Simulation summary

Formula & Symmetry & System & Theory & Remark & Isotropic ⁹¹Zr hyperfine coupling a [MHz] \\
\hline
monoclinic ZrO₂ & - & C-Ge pair (C_O–Ge_Zr), charge +1, spin 1/2, on the O site with 4 Zr at a mean 2.21 Å, about C1 symmetry, nucleus: Zr with 7 O at 2.02 to 2.33 Å, 3.24 Å from the atom with the most spin & DD-PBE0 on HSE06 geometries & this charge is never the stable one; the isotropic part is numerically unsure by about 3 MHz; the isotropic part lacks core polarization & -8.10 \\
ZrHfO₄ & Pc & Sc-H pair (Sc_Hf–Hᵢ), polar orthorhombic phase, Hf and Zr in alternate (001) planes, charge +1, spin 1/2, about C1 symmetry, nucleus: Zr with 7 O at 2.02 to 2.28 Å, 2.28 Å from the atom with the most spin & DFT-HSE06 & the isotropic part is numerically unsure by about 3 MHz; the isotropic part lacks core polarization & 7.73 \\